First-principles data

As substituting for N (site 1 of 2) in Nb3CN2 in P21 (1 in 8) was studied in r2SCAN+SOC, where its ΔE_sub equals 4.78 eV.
A Hg atom occupying an Au lattice site in gold zinc germanide (AuZnGe) in F-43m (sublattice concentration 1/8) was studied in r2SCAN+rVV10 (remark: doubtful: it includes the strain energy of another functional's geometry), where its ΔE_sub equals 0.90 eV.
Within DFT (LDA), a Sb atom occupying a Sn lattice site in Ca3ZnAl3Sn2 intermetallic in P31m (sublattice concentration 1/12) (remark: doubtful: it includes the strain energy of another functional's geometry) is found to have a ΔE_sub of -0.48 eV.
Within PET-MAD-S 1.6 (machine-learned potential), a Pb atom occupying an Al lattice site in cubic AlPt3 (sublattice concentration 1/8) is found to have a ΔE_sub of 2.56 eV.